WNbTa2O8 (P-1, No. 2) by PET-MAD-S 1.6 (machine-learned potential) => mean atomic volume 11.6 Å³ per atom
MgCdAlGa3O8 (R3m) by GGA-PBEsol => a 6.000 angstrom, cell length c 14.51 angstrom, mass density 5.516 g cm⁻³, average distance from each atom to its closest neighbor 1.971 angstrom